DFT results

O interstitial defect in a low-density amorphous InGaZnO4 network (5.24 g cm⁻³), site with a peroxide configuration at q = 0, one O bonded to two In (2.14, 2.15 Å), the other to Zn (2.04 Å) and In (2.28 Å) / HISS (remark: a learned potential made the glass; not checked against measurements, and a related check on crystals missed; one site in one model; includes a lasting rearrangement of the glass) / (2-/0) charge transition level below the CBM 1.63 eV / (2-/0) charge transition level above the VBM 1.72 eV